Calculated properties

At the HSE06 level, C₁₀H₁₁N₃O₃ in P-1 shows a calculated band gap of 3.24 eV.
At the r2SCAN level, CaAgAu in Imm2 shows a mean Bader basin volume (Ca) of 14.4 Å³, a mean Bader basin volume (Ag) of 24.2 Å³ and a mean Bader basin volume (Au) of 29.1 Å³.